Simulation summary

[DFT-PBEsol] tetragonal Ge₂HfNi₂Pd (P4mm): unit-cell parameter a = 3.724 Å, c-axis lattice parameter = 6.217 Å, mass per unit volume = 10.54 g cm⁻³, average nearest-neighbor distance ⟨d_NN⟩ = 2.448 Å, average nearest-neighbor distance around Hf (CN = 9) = 2.744 Å
[DFT-PBEsol] InGaAlN3 (Cm): lowest Γ-point phonon frequency excluding acoustic modes (imaginary reported as negative) = 135.1 cm⁻¹
[PET-OMat-S (machine-learned potential)] hexagonal S₂Te₂TiW (P6̄m2), neutral Te-on-Ti antisite (TeTi), relative to the pure elements, supercell of 24 atoms (remark: doubtful: it includes the strain energy of another functional's geometry): E_form = 2.54 eV
[r2SCAN+D4] LiGdSe2 (R-3m): maximum site-projected spin moment = 6.982 μ_B
[LAK] monoclinic ordered Zr₀.₂₅Ti₀.₇₅Si₂ (Cm), neutral Si-on-Ti antisite (SiTi) (site 1 of 2), simulation box of 24 atoms: electronic density of states near the Fermi level (within about 0.4 eV) = 0.277 states/eV per atom
[DFT-PBEsol] TaW (Cmmm), (010) surface, 11.4 Å film: workfunction = 4.87 eV
[DFT (r2SCAN)] monoclinic N₃SiYZn (Cc): E_f = -1.26 eV/atom
[DFT-PBEsol] Ti2WAl9 (P4/mmm), Ga substituting for Al (site 3 of 4), 1 in 18: unit-cell parameter a = 3.965 Å, c-axis lattice parameter = 11.65 Å, average distance from the dopant site to its 12 nearest neighbors = 2.800 Å, volumetric strain based on volume per atom = -0.174 %